Simulation summary

At the DFT-r2SCAN level, YScPdPt in Amm2, no. 38 shows a ΔH$_f$ of -1.09 eV/atom.